Computed values

crystal & case & functional & remark & result \\
\hline
H/Si(001)-(2×1), H-covered everywhere but the reaction site & reaction Ge2H6(g) → GeH3* + GeH3* (dissociative adsorption) at neighbouring atoms of two dimers in one row (bare Ge and bare Ge), 2.36 nm² slab cell & HSE06-D3(BJ)//r²SCAN+rVV10 & r2SCAN+rVV10 missed its lab check on barriers & E$_{a}$ (relative to the adsorbed state) 0.58 eV; relative energy of the transition state (zero = separated reactants) -0.10 eV; activation energy of the reverse reaction 2.58 eV; overall reaction barrier, maximum energy rise from any state to a subsequent state 0.58 eV \\
clean Ge(001)-2×1 & reaction GeCl4(g) → GeCl3* + Cl* (dissociative adsorption; the two halves go to facing atoms of two dimer rows) at whichever two nearby dimer atoms give the lowest path (bare Ge and bare Ge), 2.56 nm² cell & rev-vdW-DF2//r²SCAN+rVV10 & r2SCAN+rVV10 missed its lab check on barriers; a barrierless path may exist & E$_{a}$ (relative to the adsorbed state) 0.16 eV; relative energy of the transition state (zero = separated reactants) -0.27 eV; activation energy of the reverse reaction 1.67 eV; overall reaction barrier, maximum energy rise from any state to a subsequent state 0.16 eV \\
bare CoSi2(111), ending in a Si-Co-Si trilayer & etch step ClF3(g) → Cl (on 1 Co and 1 Si) + 3 F (each on 1 Si) (ClF3 breaking its Cl-F bond), 1.10 nm² cell & r²SCAN+rVV10 & not checked against measurements; no saddle was found & activation energy from the initial state 0.00 eV \\
MgCl$_{2}$ (10$\bar{1}$4) & ligand transfer Cl* + Sn(acac)2 → acac* + SnCl(acac), which hands acac to a top Mg atom (originally bonded to 5 Cl), lateral cell area of 1.56 nm² & HSE06-D3(BJ)//r²SCAN+rVV10 & r2SCAN+rVV10 missed its lab check on barriers; a lower path may exist & activation energy E$_{a}$, referenced to the adsorbed state 0.55 eV; apparent activation barrier relative to the separated reactants -1.24 eV; barrier for the reverse step, starting from an intermediate 0.41 eV; overall activation energy with desorption included, taken as the largest climb from any state to a later one 1.13 eV \\
silanol-terminated alpha-cristobalite SiO$_{2}$ (101) surface, 4.9 OH nm⁻², all single silanols & etch step (*O)3Si(OH) + HF(g) → (*O)2SiF(OH) + *OH (HF breaking the Si-O back bond, with a neighbouring group of the surface as the proton's relay), lateral cell area of 1.63 nm² & HSE06-D3(BJ)//r²SCAN+rVV10 & r2SCAN+rVV10 missed its lab check on barriers; a lower path may exist & activation energy E$_{a}$, referenced to the adsorbed state 2.20 eV; apparent activation barrier relative to the separated reactants 1.53 eV; activation energy of the reverse reaction 1.24 eV \\
a-HfO$_{2}$ with a surface OH coverage of 6.7 per nm² & reaction OH* + CF3C2H4SH → C3H4F3S* + H2O, lateral cell area: 1.19 nm² & ωB97M-V//r²SCAN+rVV10 & r2SCAN+rVV10 missed its lab check on barriers; one patch of a glass that a learned potential made & activation energy E$_{a}$ referenced to the adsorbed state 0.26 eV; ΔE$_{TS}$ (vs. separated reactants) -0.91 eV \\
CuCl2(001) & ligand transfer Cl* + Al(CH3)3 → CH3* + AlCl(CH3)2, which hands CH3 to a top Cu atom (originally bonded to 4 Cl), 1.67 nm² cell & RPBE//r²SCAN+rVV10 & r2SCAN+rVV10 missed its lab check on barriers; a higher saddle may lie on the way; a lower magnetic state may exist; a lower path may exist; a spin crossing wasn't calculated; its electronic state is in doubt & activation energy E$_{a}$, referenced to the adsorbed state 0.61 eV; apparent activation barrier relative to the separated reactants 0.84 eV; activation energy of the reverse reaction, measured from the adsorbed products 0.94 eV; overall activation energy with desorption included, taken as the largest climb from any state to a later one 0.84 eV \\
fluorinated wurtzite ZnO(10-10), with 11.9 F per nm² & ligand transfer F* + Si(CH3)3(NMe2) → NMe2* + SiF(CH3)3, which hands NMe2 to a top Zn atom (originally bonded to 4 F and 1 O), 1.34 nm² cell & rev-vdW-DF2//r²SCAN+rVV10 & r2SCAN+rVV10 missed its lab check on barriers; a higher saddle may lie on the way; a spin crossing wasn't calculated; the barrier may be largely the molecule's release from another site; the path was followed in a higher electronic state; the surface is metastable, as it has a lower form & activation energy E$_{a}$, referenced to the adsorbed state 1.52 eV; apparent activation barrier relative to the separated reactants 0.07 eV \\
W(110), with half a layer of O in threefold hollows (2×1) & etch step *W + *OH + HF(g) → *W-F + H2O(g) (HF turning OH into H2O; once the site has reacted with 1 HF), 1.13 nm² cell & r²SCAN+rVV10 & not checked against measurements & activation energy E$_{a}$, referenced to the adsorbed state 0.33 eV; apparent activation barrier relative to the separated reactants -0.28 eV; activation energy of the reverse reaction, measured from the adsorbed products 0.48 eV \\
β-ZrF$_{4}$ (100) facet & ligand transfer F* + CCl4 → Cl* + CFCl3, which hands Cl to a top Zr atom (originally bonded to 6 F), lateral cell area of 1.54 nm² & HSE06-D3(BJ)//r²SCAN+rVV10 & r2SCAN+rVV10 missed its lab check on barriers & activation energy E$_{a}$, referenced to the adsorbed state 0.64 eV; apparent activation barrier relative to the separated reactants 0.17 eV; barrier for the reverse step, starting from an intermediate 0.27 eV; overall activation energy with desorption included, taken as the largest climb from any state to a later one 0.65 eV \\
amorphous Si3N4 with 4.3 NH2 and 4.3 NH per nm², carrying the product of Ru(dmbd)(CO)3 → Ru(dmbd)(CO)2* + CO & reaction Ru(dmbd)(CO)2* + H2 → Ru(dmbd)(CO)2(H2) (which leaves the surface), lateral cell area: 1.16 nm² & r²SCAN+rVV10 & not checked against measurements; its edge-sharing tetrahedra may be unusually reactive; one patch of a glass that a learned potential made; the slab has a lower form & activation energy E$_{a}$ referenced to the adsorbed state 1.05 eV; ΔE$_{TS}$ (vs. separated reactants) 0.97 eV; energy change of reaction from isolated reactants to adsorbed products 0.34 eV; reaction energy between isolated reactants and isolated products 1.00 eV; desorption energy E$_{des}$ of the gas-phase product 0.66 eV \\
Si(111), with one H on each top Si atom & reaction Si-H* + SiMe3(NMe2) → Si-SiMe3* + HNMe2 (ligand exchange on a hydrogen-ended surface), 1.15 nm² cell & HSE06-D3(BJ)//r²SCAN+rVV10 & not checked against measurements & E$_{a}$ (relative to the adsorbed state) 1.37 eV; relative energy of the transition state (zero = separated reactants) 0.86 eV; reverse reaction barrier relative to the adsorbed product state 1.33 eV; overall reaction barrier, maximum energy rise from any state to a subsequent state, including product desorption 1.37 eV \\
bare TiN(100) & reaction SiMe3(NHSiMe3) → SiMe3* + NHSiMe3* (SiMe3(NHSiMe3) = hexamethyldisilazane), 1.16 nm² cell & rev-vdW-DF2//r²SCAN+rVV10 & r2SCAN+rVV10 missed its lab check on barriers; crowded by its periodic images & activation energy E$_{a}$ referenced to the adsorbed state 1.39 eV; ΔE$_{TS}$ (vs. separated reactants) 0.62 eV \\
amorphous-phase Al$_{2}$O$_{3}$ & reaction Al-O + NH3 → Al-NH2 + H-O of one molecule with one Al-O bond, at one representative 1.91 Å Al–O bond, attacked Al coordinated by 5 O, leaving O by 4 Al at 91°, 92° and 156° to that bond & r²SCAN on r²SCAN+rVV10 geometries & barely checked against measurements; a learned potential made the glass; other bonds change too; probably about 0.2 eV too low, to judge by coupled cluster on molecules; the search is unsure in glasses with a metal; includes the molecule's move from another atom, where it may react more easily; the attacked bond doesn't fully break; the starting state may be no true minimum & activation energy E$_{a}$ from the lowest-energy pre-reaction state at the bond 1.65 eV \\
Cu2O(100) with 5.6 bridging OH per nm² (a model of copper's native oxide) & reaction C5H7O2* + H2 → Hacac + H* at a full inhibitor layer of acetylacetone (enol) (bound by Hacac + OH* → C5H7O2* + H2O; 2.8 per nm²), 1.43 nm² cell & optB88-vdW//r²SCAN+rVV10 & r2SCAN+rVV10 missed its lab check on layers' densities and losses; a higher saddle may lie on the way & activation energy E$_{a}$ referenced to the adsorbed state 1.04 eV; ΔE$_{TS}$ (vs. separated reactants) 0.98 eV \\
pristine Mo(110) & reaction MoOF4 → MoF4* + O* at a full inhibitor layer of aniline (bound by aniline → C6H6N* + ½ H2; 2.6 per nm²), lateral cell area: 1.54 nm² & optB88-vdW//r²SCAN+rVV10 & not checked against measurements; an unconfirmed saddle; its electronic state is in doubt; the adsorbed precursor is ionized, so this holds only at about one per cell & activation energy E$_{a}$ referenced to the adsorbed state 1.24 eV \\
H-covered 4H-SiC(0001) with bilayer steps, apart from the reacting sites & reaction H2O(g) → OH* + H* (dissociative adsorption; OH goes to the Si atom and H to the C atom) at an atom of a step's edge and a top atom bonded to it (bare C and bare Si), 2.62 nm² slab cell & r²SCAN+rVV10 & this method missed its lab check on barriers & E$_{a}$ (relative to the adsorbed state) 0.29 eV; relative energy of the transition state (zero = separated reactants) -1.02 eV; activation energy of the reverse reaction 3.01 eV \\
Ru(0001), with a quarter layer of O in hcp hollows (2×2) & reaction Hf(NMe2)4 → C8H23HfN4* + H* (by C-H scission, on the surface's metal atoms; Hf(NMe2)4 = tetrakis(dimethylamido)hafnium), 1.01 nm² cell & optB88-vdW//r²SCAN+rVV10 & r2SCAN+rVV10 missed its lab check on barriers; crowded by its periodic images & activation energy E$_{a}$ referenced to the adsorbed state 0.80 eV; ΔE$_{TS}$ (vs. separated reactants) -2.07 eV \\
hydroxylated rutile SnO2(110), with 4.7 terminal OH and 4.7 bridging OH per nm² & reaction O-H* + GaEt3 → O-GaEt2* + C2H6 (first ligand exchange), 1.29 nm² cell & HSE06-D3(BJ)//r²SCAN+rVV10 & r2SCAN+rVV10 missed its lab check on barriers; other bonds change too; sensitive to the slab's thickness & E$_{a}$ (relative to the adsorbed state) 0.47 eV; relative energy of the transition state (zero = separated reactants) -0.61 eV; reverse reaction barrier relative to the adsorbed product state 1.86 eV; overall reaction barrier, maximum energy rise from any state to a subsequent state, including product desorption 0.47 eV \\
bare Cu(111) & reaction C2H5S* + H2O → EtSH + OH* at a full inhibitor layer of ethanethiol (bound by EtSH → C2H5S* + ½ H2; 6.1 per nm²), 1.48 nm² cell & r²SCAN+rVV10 & this method missed its lab check on layers' densities and losses; a lower path may exist & activation energy E$_{a}$ referenced to the adsorbed state 0.98 eV; ΔE$_{TS}$ (vs. separated reactants) 0.84 eV \\
Si(001)-(2×1) with spectator H adatoms and a single Sb atom buried directly below the reaction site & reaction Cl* + H* → HCl(g) (recombinative desorption) at neighbouring atoms of two dimers in one row (Si-Cl and Si-H), 2.36 nm² slab cell & HSE06-D3(BJ)//r²SCAN+rVV10 & r2SCAN+rVV10 missed its lab check on barriers & E$_{act}$ 1.88 eV; reverse reaction barrier relative to the adsorbed product state 0.06 eV \\
a-TiO$_{2}$ with a surface OH coverage of 4.1 per nm² & reaction C4H12NOSi* + H2 → C4H13NOSi + H* at a full inhibitor layer of bis(dimethylamino)dimethylsilane (bound by SiMe2(NMe2)2 + H* → SiC4H12N* + C2H7N; 2.0 per nm²), lateral cell area: 1.46 nm² & HSE06-D3(BJ)//r²SCAN+rVV10 & r2SCAN+rVV10 missed its lab check on layers' densities and losses; one patch of a glass that a learned potential made & activation energy E$_{a}$ referenced to the adsorbed state 1.74 eV; ΔE$_{TS}$ (vs. separated reactants) 1.65 eV; energy change of reaction from isolated reactants to adsorbed products 1.42 eV; reaction energy between isolated reactants and isolated products 2.53 eV; desorption energy E$_{des}$ of the gas-phase product 1.12 eV \\
clean Si(001)-2×1 with −3.0% in-plane biaxial strain & reaction In (adatom) + Si (top layer) → In (top layer) + Si (adatom) (an adatom's exchange into the top layer), 2.22 nm² slab cell & RPBE//r²SCAN+rVV10 & not checked against measurements & E$_{act}$ 1.41 eV; activation energy of the reverse reaction 0.32 eV; overall reaction barrier, maximum energy rise from any state to a subsequent state 1.56 eV \\
amorphous MoO$_{3}$ with 4.1 × 10¹⁴ OH/cm² (model of Mo native oxide) & reaction O-H* + RuO4 → O* and (RuO4·H)*, lateral cell area: 1.46 nm² & optB88-vdW//r²SCAN+rVV10 & r2SCAN+rVV10 missed its lab check on barriers; a lower path may exist; one patch of a glass that a learned potential made & activation energy E$_{a}$ referenced to the adsorbed state 1.13 eV; ΔE$_{TS}$ (vs. separated reactants) 0.58 eV \\